DFT results

compound; symmetry; case; method; result
In3Ga2P2Sb3; R3m; +0.5% uniaxial strain along [0001]; r2SCAN; "strain energy 0.224 meV atom⁻¹; uniaxial normal stress (compression negative) 0.492 GPa"
In3AlP3As; Amm2; ε_biax = +2.4% in the (010) plane; PBEsol; mean atomic volume 25.5 A^3/atom